Simulation summary

At the r2SCAN level, the (Cl(O) + Y(Al)) complex in corundum (aluminum oxide) (charge +1, atom: Cl with 3 Al at 2.14 to 2.24 Å, 1 Y at 2.54 Å and 6 O at 2.69 to 2.76 Å, part of the defect) shows a ground-state Bader charge of Cl of -0.86 e.
According to HSE06 ΔSCF on r²SCAN+rVV10 geometries, a Xe atom (no bond to the surface) of reacted XeF2 (split into Xe (with no bond to the surface) and 2 × F (on Hf)) on a-HfO2 with F coverage of 6.7 nm⁻² (surface concentration Γ = 0.84 nm⁻²) (remark: not checked against measurements; one small patch, and a learned potential made the glass; the surface is metastable, as it has a lower form; other products may be lower) has a ΔBE(Xe 3d5/2) vs. gas-phase XeF2 (reference Xe bonded to 2 F) of -4.69 eV.
According to r²SCAN+rVV10//rev-vdW-DF2, the ligand-loss step Al(dmap)(CH3)2* → Al(CH3)2* + dmap* on the Al-terminated (100) facet of NiAl (dmap: 1-dimethylamino-2-propoxide) (remark: the same calculation in rev-vdW-DF2 missed its lab check) has an activation barrier relative to the adsorbed reactant of 0.49 eV and a transition-state energy relative to the gas-phase reactant of -1.96 eV.
According to LAK on r²SCAN geometries, an O atom (bonded to 1 In and 2 Zn at 1.94 to 2.08 Å) in amorphous InGaZnO_x (In/Ga/Zn molar ratio 2/1/2) (quenched sample no. 7, free of defects) (remark: such values missed their lab check; a learned potential made the glass) has a ¹⁷O quadrupole coupling constant (C_Q) of -2.76 MHz.